* La2Pd6Si [Immm, no. 71]: r2SCAN La 5d orbital occupancy per atom 1.9, centre of gravity of the occupied La 5d states with respect to the Fermi energy -3.44 eV, La 4f orbital occupancy per atom 0.2, centre of gravity of the occupied La 4f states with respect to the Fermi energy -2.91 eV, Pd 4d orbital occupancy per atom 9.3, centre of gravity of the occupied Pd 4d states with respect to the Fermi energy -3.50 eV
* CoNi [P-3m1]: r2SCAN (remark: metallic, and in good metals electrons carry most of the heat) K/μ 2.10, longitudinal wave velocity 6.24 km s⁻¹, transverse wave speed cT 3.37 km s⁻¹, average sound velocity 3.76 km s⁻¹, Debye temperature (ΘD) 510 K, minimum lattice thermal conductivity 1.5 W/m-K
* SrCa5Bi6 [P2/m]: r2SCAN+rVV10 V/N 31 Å³/atom
* La6O12Te [R-3, no. 148]: r2SCAN Vzz at the La nucleus -19.3 ×10²¹ V/m², (Vxx − Vyy)/Vzz at the La site 0.53, modulus of the lanthanum nuclear quadrupole coupling e²Qq/h 96.3 MHz, highest zero-field quadrupole resonance frequency of the La nuclei 20.0 MHz, Vzz at the Te nucleus 2.95 ×10²¹ V/m², (Vxx − Vyy)/Vzz at the Te site 0.00
* Ba5P4 [Cmce]: HSE06 computed electronic band gap 1.5 eV
* AuSe3Y4 [Cmmm, no. 65]: r2SCAN Fermi-level DOS including spin-orbit effects 0.52 per eV per atom
* Ge3O9RbTa [P-6c2, no. 188]: r2SCAN shifted to the HSE06 gap index of refraction at 589 nm for light polarized perpendicular to the c-axis 1.72, refractive index along the c axis at 589 nm 1.75
* Ag2LaSb4Y [P4mm, no. 99]: r2SCAN+rVV10 bare intraband plasma frequency ħω_p 4.35 eV, minimum unscreened plasma energy over polarizations 1.41 eV, first (lowest) plasmon energy 14.06 eV, solar absorptance αs (opaque) 47 %, visible light transmittance of a 10 nm film 28 %, hyperbolic bandwidth 0.62 eV